Relaxed structures from a DFT study of CH3O adsorbed on Ru(10-15) precovered with 5.9 C2H5 per nm²

They can include metastable forms and reference structures, such as a clean host or a free molecule. Learned potentials proposed many of the starting structures, and made any amorphous part.

A slab (C17H43ORu80), relaxed in rev-vdW-DF2 with the first 40 atoms held:
141
Lattice="12.5651 0 0 -1.1695 10.7792 0 0 0 25" pbc="T T F"
Ru 6.883 0.747 6
Ru 6.591 3.442 6
Ru 6.299 6.136 6
Ru 6.006 8.831 6
Ru 0.308 0.034 6.134
Ru 0.016 2.728 6.134
Ru -0.276 5.423 6.134
Ru -0.569 8.118 6.134
Ru 4.544 1.856 6.803
Ru 4.252 4.551 6.803
Ru 3.96 7.246 6.803
Ru 3.667 9.941 6.803
Ru 10.535 1.143 6.937
Ru 10.242 3.838 6.937
Ru 9.95 6.533 6.937
Ru 9.657 9.227 6.937
Ru 2.498 0.271 7.607
Ru 2.205 2.966 7.607
Ru 1.913 5.661 7.607
Ru 1.621 8.355 7.607
Ru 8.196 2.252 7.741
Ru 7.903 4.947 7.741
Ru 7.611 7.642 7.741
Ru 7.318 10.337 7.741
Ru 0.159 1.381 8.411
Ru -0.134 4.075 8.411
Ru -0.426 6.77 8.411
Ru -0.718 9.465 8.411
Ru 6.149 0.667 8.544
Ru 5.857 3.362 8.544
Ru 5.564 6.057 8.544
Ru 5.272 8.752 8.544
Ru 10.385 2.49 9.214
Ru 10.092 5.185 9.214
Ru 9.8 7.88 9.214
Ru 9.508 10.574 9.214
Ru 3.81 1.777 9.348
Ru 3.518 4.471 9.348
Ru 3.225 7.166 9.348
Ru 2.933 9.861 9.348
Ru 8.332 0.897 10.016
Ru 8.047 3.596 10.011
Ru 7.765 6.3 10.022
Ru 7.479 8.981 10.016
Ru 1.76 0.19 10.111
Ru 1.483 2.892 10.113
Ru 1.16 5.589 10.103
Ru 0.889 8.284 10.119
Ru 6.005 2.004 10.797
Ru 5.703 4.699 10.812
Ru 5.399 7.405 10.802
Ru 5.121 10.102 10.813
Ru 11.975 1.301 10.949
Ru 11.083 9.396 10.898
Ru 11.672 3.999 10.968
Ru 11.373 6.685 10.968
Ru 3.925 0.422 11.599
Ru 3.642 3.144 11.646
Ru 3.316 5.81 11.567
Ru 3.051 8.502 11.647
Ru 9.624 2.394 11.684
Ru 9.322 5.087 11.704
Ru 8.779 10.517 11.688
Ru 9.009 7.782 11.812
Ru 1.579 1.54 12.312
Ru 1.297 4.233 12.3
Ru 1.018 6.966 12.308
Ru 0.666 9.612 12.332
Ru 6.722 8.913 12.45
Ru 7.562 0.838 12.537
Ru 7.284 3.516 12.457
Ru 6.955 6.183 12.479
Ru 11.93 2.683 13.133
Ru 12.274 0.031 13.168
Ru 11.663 5.317 13.193
Ru 11.344 7.993 13.155
Ru 5.203 1.971 13.307
Ru 4.973 4.571 13.33
Ru 4.628 7.4 13.337
Ru 4.367 9.973 13.316
C 8.647 8.104 13.903
H 7.889 8.942 14.085
H 9.544 8.665 14.301
H 10.43 2.854 14.356
H 3.381 1.062 14.469
H 9.707 4.36 14.539
H 2.114 5.627 14.465
H 7.412 6.353 14.514
H 2.761 10.237 14.467
C 8.053 1.241 14.619
H 8.415 2.286 14.618
C 10.724 3.936 14.643
H 9.926 0.128 14.721
C 4.313 0.511 14.72
O 4.178 5.892 14.71
C 8.317 6.946 14.828
H 9.145 6.231 14.884
H -0.317 6.08 14.978
C -0.711 7.151 15.034
H 5.32 9.73 14.963
H 5.811 2.465 15.066
C 5.472 3.55 15.124
C 5.182 8.584 15.063
C 12.346 0.52 15.24
H 7.121 1.246 15.2
H 6.234 8.298 15.201
C 9.051 0.355 15.346
C 2.896 5.619 15.256
H 1.257 8.083 15.273
H 11.589 1.28 15.487
H 1.494 1.838 15.52
H 7.533 4.213 15.487
H 10.915 7.073 15.611
H 10.784 10.343 15.648
H 1.867 0.117 15.733
H 4.525 3.511 15.687
H 2.898 4.619 15.726
H 7.428 10.179 15.654
C 0.331 7.924 15.847
C 1.1 0.882 15.908
H 8.066 7.279 15.855
C 6.551 4.207 15.984
H 2.652 6.368 16.021
C 11.208 3.948 16.093
H -0.06 8.914 16.119
C 4.616 0.618 16.216
H -0.294 3.674 16.182
H 6.27 5.247 16.208
H 9.419 0.843 16.269
H 3.345 8.491 16.271
C 4.426 8.312 16.36
H 5.673 0.435 16.465
H 11.086 4.946 16.541
H 4.359 1.617 16.594
H 10.63 3.238 16.712
H 4.577 7.265 16.656
H 0.588 7.399 16.787
H 2.846 10.676 16.793
H 6.669 3.674 16.947
H 0.979 0.992 17.003
H 4.801 8.945 17.183

A slab (C17H43ORu80), relaxed in rev-vdW-DF2 with the first 40 atoms held:
141
Lattice="12.5651 0 0 -1.1695 10.7792 0 0 0 25" pbc="T T F"
Ru 6.883 0.747 6
Ru 6.591 3.442 6
Ru 6.299 6.136 6
Ru 6.006 8.831 6
Ru 0.308 0.034 6.134
Ru 0.016 2.728 6.134
Ru -0.276 5.423 6.134
Ru -0.569 8.118 6.134
Ru 4.544 1.856 6.803
Ru 4.252 4.551 6.803
Ru 3.96 7.246 6.803
Ru 3.667 9.941 6.803
Ru 10.535 1.143 6.937
Ru 10.242 3.838 6.937
Ru 9.95 6.533 6.937
Ru 9.657 9.227 6.937
Ru 2.498 0.271 7.607
Ru 2.205 2.966 7.607
Ru 1.913 5.661 7.607
Ru 1.621 8.355 7.607
Ru 8.196 2.252 7.741
Ru 7.903 4.947 7.741
Ru 7.611 7.642 7.741
Ru 7.318 10.337 7.741
Ru 0.159 1.381 8.411
Ru -0.134 4.075 8.411
Ru -0.426 6.77 8.411
Ru -0.718 9.465 8.411
Ru 6.149 0.667 8.544
Ru 5.857 3.362 8.544
Ru 5.564 6.057 8.544
Ru 5.272 8.752 8.544
Ru 10.385 2.49 9.214
Ru 10.092 5.185 9.214
Ru 9.8 7.88 9.214
Ru 9.508 10.574 9.214
Ru 3.81 1.777 9.348
Ru 3.518 4.471 9.348
Ru 3.225 7.166 9.348
Ru 2.933 9.861 9.348
Ru 8.337 0.89 10.012
Ru 8.059 3.61 10.006
Ru 7.745 6.284 9.995
Ru 7.474 8.995 10.003
Ru 1.763 0.181 10.101
Ru 1.483 2.889 10.123
Ru 1.171 5.571 10.122
Ru 0.897 8.289 10.133
Ru 5.99 1.995 10.793
Ru 5.693 4.721 10.819
Ru 5.415 7.389 10.792
Ru 5.111 10.093 10.771
Ru 11.988 1.314 10.944
Ru 11.679 4 10.907
Ru 11.371 6.692 10.911
Ru 11.12 9.391 10.936
Ru 3.934 0.416 11.625
Ru 3.311 5.812 11.585
Ru 9.636 2.389 11.715
Ru 3.653 3.147 11.655
Ru 9.366 5.125 11.712
Ru 9.022 7.781 11.716
Ru 3.067 8.511 11.657
Ru 8.774 10.487 11.703
Ru 1.618 1.514 12.303
Ru 1.285 4.199 12.326
Ru 0.961 6.9 12.33
Ru 7.27 3.52 12.437
Ru 0.673 9.533 12.437
Ru 7.62 0.883 12.471
Ru 7.018 6.2 12.455
Ru 6.698 8.897 12.465
Ru 12.161 0.015 13.104
Ru 11.591 5.257 13.141
Ru 11.161 8.065 13.132
Ru 12.001 2.592 13.157
Ru 5.271 1.999 13.312
Ru 4.733 7.42 13.289
Ru 4.395 10.004 13.295
Ru 5.008 4.585 13.362
H 9.771 2.296 13.747
C 8.673 2.014 13.975
H 1.249 7.354 14.166
H 8.265 3.025 14.262
C 0.671 8.354 14.257
H 6.98 8.934 14.338
H 2.467 10.549 14.518
H 3.916 1.432 14.622
H 2.272 5.688 14.58
H -0.361 7.971 14.634
C 5.883 8.659 14.644
H 9.134 9.089 14.576
H 9.157 7.331 14.721
C 4.479 0.441 14.762
O 4.338 5.985 14.758
C 9.787 8.232 14.806
H 6.218 2.445 14.948
H 5.48 9.712 14.884
H 12.129 0.341 15.048
C 12.29 1.482 14.991
H 9.371 0.267 15.071
C 5.838 3.525 15.076
C 8.75 1.159 15.25
H 1.881 1.321 15.239
H 6.804 4.053 15.174
C 11.584 5.008 15.238
C 3.053 5.837 15.351
H 9.437 5.43 15.453
H -0.567 5.989 15.543
H 7.755 0.812 15.564
H 11.407 1.841 15.553
H -0.257 4.253 15.579
C 1.219 8.879 15.594
H 2.315 8.904 15.565
H 9.881 3.737 15.71
C 1.018 1.764 15.759
H 1.211 2.845 15.836
H 0.846 9.888 15.818
C 10.215 4.771 15.871
H 2.826 6.737 15.947
H 6.61 7.03 15.886
H 3.044 4.965 16.02
C 6.097 7.995 16.012
H 9.188 1.719 16.097
C 4.92 0.297 16.217
C 10.351 8.375 16.217
H 10.947 9.294 16.338
H 5.84 0.852 16.448
H 4.097 3.143 16.368
C 5.102 3.589 16.409
H 0.924 8.217 16.427
H 10.986 7.526 16.514
H 5.133 7.794 16.502
H 3.934 10.022 16.472
H 5.006 4.635 16.73
H 6.704 8.63 16.68
H 0.988 1.355 16.788
H 4.139 0.662 16.909
H 10.242 4.942 16.964
H 9.529 8.427 16.956
H 5.666 3.059 17.196

A slab (C17H43ORu80), relaxed in rev-vdW-DF2 with the first 40 atoms held:
141
Lattice="12.5651 0 0 -1.1695 10.7792 0 0 0 25" pbc="T T F"
Ru 6.883 0.747 6
Ru 6.591 3.442 6
Ru 6.299 6.136 6
Ru 6.006 8.831 6
Ru 0.308 0.034 6.134
Ru 0.016 2.728 6.134
Ru -0.276 5.423 6.134
Ru -0.569 8.118 6.134
Ru 4.544 1.856 6.803
Ru 4.252 4.551 6.803
Ru 3.96 7.246 6.803
Ru 3.667 9.941 6.803
Ru 10.535 1.143 6.937
Ru 10.242 3.838 6.937
Ru 9.95 6.533 6.937
Ru 9.657 9.227 6.937
Ru 2.498 0.271 7.607
Ru 2.205 2.966 7.607
Ru 1.913 5.661 7.607
Ru 1.621 8.355 7.607
Ru 8.196 2.252 7.741
Ru 7.903 4.947 7.741
Ru 7.611 7.642 7.741
Ru 7.318 10.337 7.741
Ru 0.159 1.381 8.411
Ru -0.134 4.075 8.411
Ru -0.426 6.77 8.411
Ru -0.718 9.465 8.411
Ru 6.149 0.667 8.544
Ru 5.857 3.362 8.544
Ru 5.564 6.057 8.544
Ru 5.272 8.752 8.544
Ru 10.385 2.49 9.214
Ru 10.092 5.185 9.214
Ru 9.8 7.88 9.214
Ru 9.508 10.574 9.214
Ru 3.81 1.777 9.348
Ru 3.518 4.471 9.348
Ru 3.225 7.166 9.348
Ru 2.933 9.861 9.348
Ru 8.335 0.898 10.007
Ru 8.043 3.594 10.008
Ru 7.763 6.3 10.025
Ru 7.486 8.978 10.025
Ru 1.769 0.193 10.117
Ru 1.482 2.895 10.117
Ru 1.169 5.587 10.122
Ru 0.898 8.278 10.115
Ru 6.003 2.006 10.796
Ru 5.701 4.705 10.815
Ru 5.402 7.398 10.797
Ru 5.122 10.107 10.797
Ru 11.972 1.334 10.936
Ru 11.67 3.996 10.914
Ru 11.084 9.376 10.946
Ru 11.375 6.684 10.96
Ru 3.937 0.423 11.598
Ru 3.314 5.801 11.581
Ru 3.067 8.503 11.629
Ru 9.625 2.397 11.694
Ru 3.644 3.138 11.656
Ru 9.319 5.077 11.7
Ru 8.756 10.515 11.698
Ru 9.006 7.779 11.838
Ru 1.605 1.536 12.289
Ru 1.279 4.22 12.307
Ru 0.992 6.924 12.328
Ru 0.683 9.629 12.327
Ru 6.688 8.924 12.434
Ru 7.592 0.844 12.527
Ru 7.279 3.523 12.455
Ru 6.961 6.183 12.483
Ru 12.207 0.03 13.093
Ru 11.605 5.265 13.137
Ru 11.334 8.062 13.127
Ru 11.932 2.596 13.19
Ru 5.197 1.959 13.326
Ru 4.981 4.568 13.344
Ru 4.665 7.411 13.316
Ru 4.397 9.985 13.289
C 9.122 8.038 14.002
H 8.59 8.995 14.149
H 1.118 9.312 14.214
H 1.296 7.562 14.333
C 0.497 8.362 14.406
H 3.324 0.855 14.54
H 9.542 4.394 14.542
H 10.125 8.364 14.53
H 2.951 10.142 14.521
C 8.174 1.257 14.586
H 8.511 2.311 14.575
C 10.607 4.143 14.615
H 2.24 5.445 14.636
H 7.536 6.606 14.557
H 10.119 0.258 14.691
C 4.34 0.477 14.745
O 4.272 5.944 14.738
H 10.621 3.038 14.777
H 0.092 0.343 14.93
H 2.042 2.201 14.931
C 8.53 6.978 14.92
H 6.513 8.478 14.926
C 5.42 8.648 14.934
H 5.426 9.81 14.862
C -0.043 1.497 14.977
H 9.171 6.101 15.003
H 5.839 2.449 15.066
C 5.485 3.533 15.129
H -0.399 5.648 15.076
H 7.25 1.243 15.184
C 9.211 0.406 15.305
H 7.546 4.205 15.447
C 3.025 5.718 15.373
C 11.429 4.94 15.602
H 7.648 10.19 15.562
H 11.676 1.568 15.68
C 1.232 2.014 15.655
H 4.547 3.486 15.708
H 2.715 6.626 15.917
H 8.335 7.368 15.94
C 0.137 8.481 15.9
C 6.576 4.205 15.963
H 1.038 2.981 16.144
H 3.13 4.895 16.104
H -0.535 9.334 16.076
C 4.665 0.596 16.235
H 12.083 4.313 16.224
H 6.301 5.25 16.169
H 10.825 5.604 16.24
H 9.524 0.882 16.256
H -0.374 7.578 16.262
C 4.889 8.322 16.33
H 1.609 1.322 16.431
H 3.804 8.485 16.407
H 5.731 0.444 16.466
H 1.038 8.628 16.526
H 4.383 1.587 16.618
H 5.089 7.269 16.571
H 2.926 10.634 16.823
H 6.712 3.69 16.933
H 5.373 8.947 17.101

A slab (C17H43ORu80), relaxed in rev-vdW-DF2 with the first 40 atoms held:
141
Lattice="12.5651 0 0 -1.1695 10.7792 0 0 0 25" pbc="T T F"
Ru 6.883 0.747 6
Ru 6.591 3.442 6
Ru 6.299 6.136 6
Ru 6.006 8.831 6
Ru 0.308 0.034 6.134
Ru 0.016 2.728 6.134
Ru -0.276 5.423 6.134
Ru -0.569 8.118 6.134
Ru 4.544 1.856 6.803
Ru 4.252 4.551 6.803
Ru 3.96 7.246 6.803
Ru 3.667 9.941 6.803
Ru 10.535 1.143 6.937
Ru 10.242 3.838 6.937
Ru 9.95 6.533 6.937
Ru 9.657 9.227 6.937
Ru 2.498 0.271 7.607
Ru 2.205 2.966 7.607
Ru 1.913 5.661 7.607
Ru 1.621 8.355 7.607
Ru 8.196 2.252 7.741
Ru 7.903 4.947 7.741
Ru 7.611 7.642 7.741
Ru 7.318 10.337 7.741
Ru 0.159 1.381 8.411
Ru -0.134 4.075 8.411
Ru -0.426 6.77 8.411
Ru -0.718 9.465 8.411
Ru 6.149 0.667 8.544
Ru 5.857 3.362 8.544
Ru 5.564 6.057 8.544
Ru 5.272 8.752 8.544
Ru 10.385 2.49 9.214
Ru 10.092 5.185 9.214
Ru 9.8 7.88 9.214
Ru 9.508 10.574 9.214
Ru 3.81 1.777 9.348
Ru 3.518 4.471 9.348
Ru 3.225 7.166 9.348
Ru 2.933 9.861 9.348
Ru 8.338 0.903 10.011
Ru 8.043 3.597 10.01
Ru 7.768 6.299 10.024
Ru 7.484 8.98 10.025
Ru 1.768 0.19 10.11
Ru 1.48 2.892 10.114
Ru 1.169 5.58 10.118
Ru 0.891 8.275 10.115
Ru 6.005 2.008 10.799
Ru 5.702 4.702 10.817
Ru 5.397 7.399 10.803
Ru 5.12 10.106 10.801
Ru 11.977 1.314 10.928
Ru 11.672 4.007 10.888
Ru 11.366 6.688 10.942
Ru 11.085 9.381 10.946
Ru 3.932 0.424 11.604
Ru 3.31 5.804 11.576
Ru 3.055 8.498 11.634
Ru 9.639 2.414 11.708
Ru 3.644 3.138 11.654
Ru 9.352 5.077 11.706
Ru 8.749 10.512 11.709
Ru 9.004 7.781 11.828
Ru 1.61 1.531 12.289
Ru 1.257 4.226 12.316
Ru 0.976 6.884 12.32
Ru 0.682 9.634 12.334
Ru 6.687 8.93 12.434
Ru 7.598 0.843 12.532
Ru 7.287 3.521 12.458
Ru 6.963 6.189 12.484
Ru 12.188 0.04 13.092
Ru 11.925 2.594 13.128
Ru 11.334 8.071 13.133
Ru 11.618 5.28 13.157
Ru 5.2 1.963 13.324
Ru 4.971 4.56 13.337
Ru 4.649 7.411 13.318
Ru 4.392 9.985 13.297
C 9.089 7.9 13.993
H 1.132 9.34 14.197
H 8.539 8.819 14.254
H 3.325 0.908 14.546
H 8.739 2.235 14.512
H 7.434 6.519 14.467
H 1.18 7.599 14.451
H 10.09 8.172 14.544
C 0.446 8.449 14.459
H 2.928 10.177 14.524
C 8.242 1.248 14.578
H 2.212 5.468 14.58
H 9.071 5.792 14.581
H 10.047 0.028 14.73
O 4.25 5.933 14.725
C 4.335 0.504 14.752
C 8.512 6.717 14.751
H 5.416 9.782 14.876
H 12.347 0.415 14.999
C 12.278 1.569 14.965
H 6.461 8.416 14.979
C 5.374 8.621 14.959
H 5.818 2.437 15.061
C 5.487 3.531 15.118
H 7.333 1.397 15.182
H 1.854 1.935 15.225
C 9.151 0.283 15.323
C 11.529 5.322 15.271
C 2.99 5.704 15.337
H 7.565 4.157 15.4
H 11.173 6.361 15.396
H 11.332 1.743 15.502
H 9.823 3.938 15.503
H 0.008 5.314 15.633
H 7.472 10.122 15.579
H 4.555 3.502 15.708
C 0.909 2.081 15.769
H 8.441 6.895 15.844
C 6.605 4.178 15.934
H 2.686 6.599 15.906
C 0.085 8.719 15.931
H 0.817 3.162 15.953
H 3.073 4.856 16.04
H -0.585 9.584 16.032
C 10.649 4.372 16.088
C 4.67 0.618 16.241
H 6.354 5.227 16.151
H 9.498 0.727 16.278
C 4.793 8.314 16.339
H -0.418 7.849 16.377
H 3.709 8.491 16.38
H 5.738 0.463 16.459
H 11.228 3.533 16.494
H 0.989 8.923 16.536
H 4.394 1.609 16.629
H 4.975 7.261 16.594
H 0.997 1.577 16.75
H 2.934 10.657 16.83
H 6.749 3.657 16.899
H 10.192 4.894 16.948
H 5.261 8.939 17.12

A slab (C16H40Ru80), relaxed in rev-vdW-DF2 with the first 40 atoms held:
136
Lattice="12.5651 0 0 -1.1695 10.7792 0 0 0 25" pbc="T T F"
Ru 6.883 0.747 6
Ru 6.591 3.442 6
Ru 6.299 6.136 6
Ru 6.006 8.831 6
Ru 0.308 0.034 6.134
Ru 0.016 2.728 6.134
Ru -0.276 5.423 6.134
Ru -0.569 8.118 6.134
Ru 4.544 1.856 6.803
Ru 4.252 4.551 6.803
Ru 3.96 7.246 6.803
Ru 3.667 9.941 6.803
Ru 10.535 1.143 6.937
Ru 10.242 3.838 6.937
Ru 9.95 6.533 6.937
Ru 9.657 9.227 6.937
Ru 2.498 0.271 7.607
Ru 2.205 2.966 7.607
Ru 1.913 5.661 7.607
Ru 1.621 8.355 7.607
Ru 8.196 2.252 7.741
Ru 7.903 4.947 7.741
Ru 7.611 7.642 7.741
Ru 7.318 10.337 7.741
Ru 0.159 1.381 8.411
Ru -0.134 4.075 8.411
Ru -0.426 6.77 8.411
Ru -0.718 9.465 8.411
Ru 6.149 0.667 8.544
Ru 5.857 3.362 8.544
Ru 5.564 6.057 8.544
Ru 5.272 8.752 8.544
Ru 10.385 2.49 9.214
Ru 10.092 5.185 9.214
Ru 9.8 7.88 9.214
Ru 9.508 10.574 9.214
Ru 3.81 1.777 9.348
Ru 3.518 4.471 9.348
Ru 3.225 7.166 9.348
Ru 2.933 9.861 9.348
Ru 8.338 0.902 10.009
Ru 8.045 3.596 10.007
Ru 7.774 6.298 10.019
Ru 7.484 8.984 10.022
Ru 1.77 0.188 10.117
Ru 1.478 2.89 10.113
Ru 1.172 5.581 10.121
Ru 0.888 8.273 10.116
Ru 5.999 2.01 10.808
Ru 5.712 4.71 10.78
Ru 5.416 7.399 10.771
Ru 5.116 10.102 10.809
Ru 11.979 1.315 10.928
Ru 11.669 4.008 10.898
Ru 11.365 6.685 10.949
Ru 11.082 9.377 10.944
Ru 3.941 0.425 11.61
Ru 3.318 5.801 11.62
Ru 3.05 8.508 11.625
Ru 9.635 2.413 11.709
Ru 3.646 3.124 11.65
Ru 9.362 5.077 11.703
Ru 8.739 10.513 11.72
Ru 9.003 7.778 11.827
Ru 1.608 1.534 12.295
Ru 1.255 4.222 12.327
Ru 0.976 6.879 12.33
Ru 0.678 9.626 12.342
Ru 6.679 8.948 12.443
Ru 7.574 0.852 12.535
Ru 7.264 3.526 12.456
Ru 6.931 6.189 12.482
Ru 12.157 0.033 13.082
Ru 11.93 2.584 13.133
Ru 11.324 8.07 13.133
Ru 11.638 5.284 13.167
Ru 4.686 7.344 13.225
Ru 5.206 1.976 13.344
Ru 4.976 4.657 13.26
Ru 4.375 9.975 13.318
C 9.03 7.919 13.989
H 8.444 8.826 14.241
H 1.125 9.311 14.219
H 8.71 2.276 14.513
H 7.414 6.521 14.501
H 1.124 7.572 14.509
H 10.024 8.24 14.52
C 0.414 8.443 14.487
H 2.883 10.239 14.544
H 3.42 1.033 14.644
C 8.097 1.357 14.58
H 9.056 5.811 14.58
C 4.397 0.527 14.801
C 8.49 6.73 14.765
H 9.775 0.003 14.889
H 12.074 0.343 15.006
C 12.112 1.498 14.964
H 7.176 1.639 15.118
C 5.076 8.311 15.061
H 5.143 9.46 15.077
H 5.38 2.699 15.181
C 5.223 3.827 15.161
C 11.494 5.329 15.274
C 8.848 0.311 15.396
H 1.672 1.512 15.444
H 11.144 1.748 15.429
H 11.131 6.368 15.382
H 6.101 8.053 15.377
H 4.204 3.952 15.585
H 9.737 4.023 15.556
H -0.025 5.33 15.634
H 7.078 10.184 15.566
H 7.308 4.224 15.677
C 0.728 1.912 15.844
H 3.019 8.124 15.799
H 0.833 3.007 15.882
H 8.451 6.91 15.859
C 0.012 8.749 15.941
H -0.628 9.64 16.005
C 6.301 4.38 16.092
C 10.619 4.389 16.104
C 4.044 7.855 16.096
H 4.071 6.761 16.213
C 4.811 0.579 16.274
H 6.169 5.459 16.253
H 5.889 0.414 16.428
H 9.125 0.71 16.393
H 11.179 3.509 16.442
H -0.538 7.905 16.382
H 0.899 8.93 16.576
H 4.564 1.556 16.716
H 0.618 1.546 16.881
H 3.105 10.594 16.861
H 10.245 4.899 17.011
H 6.27 3.887 17.082
H 4.237 8.302 17.088
